freestanding Hf₀.₅Zr₀.₅O₂ membrane with (111) faces and 5 cation layers, derived from the polar oIII polymorph (Pca2_1), 1×2 slab, polar along c, layer-by-layer Hf/Zr ordering, each 91 Å² cell carrying 3 added F⁻ on its positive face and 3 F in place of O on its negative face by r2SCAN+rVV10 (remark: not checked against measurements) -> mean M–(μ_2-F) bond distance on the face with negative bound charge 2.17 Å, mean Bader charge on F atoms coordinated to 2 cations on the negatively poled surface -0.78 e, mean M–(μ_2-O) bond distance on the face with negative bound charge 2.00 Å, mean Bader charge on O atoms coordinated to 2 cations on the negatively poled surface -1.27 e, mean M–(μ_3-O) bond distance on the face with negative bound charge 2.15 Å, mean Bader charge on O atoms coordinated to 3 cations on the negatively poled surface -1.33 e
unsupported 6-cation-layer HfO₂ (110) slab cleaved from the tetragonal P42/nmc phase, hkl in the 3.6 × 3.6 × 5.2 Å cell setting, O → 2 F substitution at a coverage of 2 per 26 Å² on each surface by r2SCAN+rVV10 (remark: not checked against measurements; it may have no barrier to the lower form; only metastable) -> ⟨dM–F⟩ for surface μ_2-F 2.10 Å, mean Bader charge qB of μ_2-F at the surface -0.73 e, ⟨dM–O⟩ for surface μ_3-O 2.09 Å, mean Bader charge qB of μ_3-O at the surface -1.32 e